Computed values

Compound & Symmetry & Method & Result \\
\hline
NH4InCl4 & No. 88 & HSE06 & calculated least direct gap 5.11 eV; calculated band gap with spin-orbit coupling 5.08 eV \\
Na3SbS3 & P213 & HSE06 & calculated least direct gap 3.33 eV; calculated band gap with spin-orbit coupling 3.17 eV; calculated least direct gap with spin-orbit coupling 3.26 eV \\